Simulation summary

GGA-PBEsol predicts that Vac_W⁰ in TiNbW2Al12 in Pmmm, #47 (32-atom cell, chemical potentials of the pure elements) has a formation enthalpy of 0.7 eV.